amorphous In-Ga-Zn-O (In:Ga:Zn = 1:2:1), In atom (with a share of the trapped electrons; neighbours O at 2.11, 2.22 and 2.59 Å; nearest metal Zn at 2.64 Å; 3.1 Å from the defect) at interstitial H (charge -1; as a hydroxyl; nearest metals In at 2.6 Å, In at 2.6 Å, Ga at 2.7 Å, Ga at 2.8 Å and Ga at 3.0 Å) | r2SCAN ΔSCF (remark: not checked against measurements; a learned potential made the glass; metals trap two of the electrons, and in HSE06 such forms are almost never as stable as charge +1; includes a lasting rearrangement of the glass; without the cell's charged background, about 0.2 eV higher per unit of positive charge) | In 3d binding energy relative to the average for indium in the defect-free film: 0.35 eV
all-amorphous Al₂O₃-on-InGaZnO₄ stack, In atom (bonded to 4 O at 2.03 to 2.11 Å and 1 F at 2.28 Å; bonded to the added F; 1.3 Å into the amorphous InGaZnO4 from the interface) at an O vacancy with added H and F (charge +2; 0.1 Å into the amorphous Al2O3 from the interface) in a stack | r2SCAN ΔSCF on HSE06 geometries (remark: atoms' shifts narrowly missed their lab check; one small model of the interface; includes a wider rearrangement of the stack) | XPS binding-energy shift of In 3d from the same atom's defect-free value: 0.24 eV